First-principles data

formula; space group; functional; magnetization M [μB/atom]
Ga₃RhO₆; #12; r2SCAN; 0.00
Heusler YCu₂In; #225; r2SCAN; 0.00